DFT results

Si–N bond cleavage by aqueous OH⁻ in the silicon nitride cluster model SiF₃-N(SiH₃)₂, 1 M etchant, 2 more waters treated explicitly, associative channel
functional: ωB97M-V/SMD//B3LYP-D4
remark: this method missed its lab check; the change with temperature is unreliable; ωB97M-V's Si-N barriers are far below those from measured etch rates
Gibbs energy barrier at 80 °C (largest rise from the reactants or any minimum reached first): 83.6 kJ/mol
log10 of the Eyring rate per bond in s⁻¹ (80 °C, 1 mol/L of etchant): 0.5